DFT-LDA predicts that CoW2Mo in Ama2 (remark: doubtful) has an energy of mixing ΔE_mix (reference states: Mo3Co and W3Co, both in space group Pm-3n) of 4.811 meV/atom.